r2SCAN+rVV10 on rev-vdW-DF2 geometries predicts that an ordered monolayer of the carboxylic acid C13H10O2 (R-COOH → RCOO* + ½ H2, R = biphenyl-4-yl) on bare Al(111) (4.15 molecules per nm², 2 per cell) (remark: this kind of calculation missed its lab check; such changes were mostly too negative; a thicker slab binds a little more weakly) has a work function shift relative to the uncoated surface of -1.64 eV.
DD-PBE0 on HSE06 geometries gives H at an interstitial site paired with a N substitutional on O (H<sub>i</sub>–N<sub>O</sub>) in theta-Al<sub>2</sub>O<sub>3</sub> (charge -1, spin 1/2, on the O site with 3 Al at a mean 1.83 Å, about Cs symmetry, nucleus: Al with 4 O at 1.78 to 1.84 Å, 2.18 Å from the atom with the most spin, mean of 2 alike) (remark: this charge is never the stable one) a ²⁷Al nuclear quadrupole coupling constant (NQCC) of 3.70 MHz and a site spin magnetisation (Voronoi-cell integration) of 0.141 electrons.
r2SCAN+rVV10 gives a free-standing 6-cation-layer (10-11) slab of hexagonal P-3m1 La<sub>2</sub>O<sub>3</sub> (indexed on a 3.9 × 3.9 × 6.1 Å cell, 2×1 cell, with 3 H2O taken up on each face per 55 Å² cell) (remark: not checked against measurements; sensitive to the arrangement of H; the k-mesh can miss a band edge) an average bulk-based EA of the two surfaces of 1.10 eV.
PBEsol on HSE06 geometries predicts that an O vacancy (charge +2; 0.3 Å into the amorphous SiO2 from the interface; nearest its centre are Si at 2.0 Å, Si at 2.7 Å and O at 2.7 Å) in a stack of SiO2 on 4H-SiC(1-100) (remark: atoms' shifts narrowly missed their lab check; one small model of the interface) has an initial-state Si 2p BE with the defect minus that without it, for one atom 2.0 Å from the defect center of 1.54 eV, an initial-state Si 2p BE with the defect minus that without it, for one atom 2.7 Å from the defect center of 1.96 eV, an initial-state O 1s BE with the defect minus that without it, for one atom 2.7 Å from the defect center of 1.58 eV, an initial-state C 1s BE with the defect minus that without it, for one atom 2.7 Å from the defect center of 1.56 eV, a mean defect-induced chemical shift of the carbon 1s binding energy (initial state, 2 atoms at 2.9 Å from the defect centre) of 1.54 eV and an initial-state O 1s BE with the defect minus that without it, for one atom 3.0 Å from the defect center of 1.34 eV.